r2SCAN gives Nb₃N₂ (space group R3̄c, no. 167) an electronic DOS in a window of about ±0.2 eV centered on the Fermi energy of 0.489 states/eV per atom.